| compound | symmetry | functional | result |
|---|---|---|---|
| BaMg5As4 | P-3m1 | r2SCAN | average Bader charge of Ba 1.33 e; average Bader charge of Mg 1.60 e; average Bader charge of As -2.34 e |
| SrRuO3 | R-3c | r2SCAN | 4d-projected local density of states at the Fermi level per eV per strontium atom 0.022; 4d-projected local density of states at the Fermi level per eV per ruthenium atom 0.74; 2p-projected local density of states at the Fermi level per eV per oxygen atom 0.11 |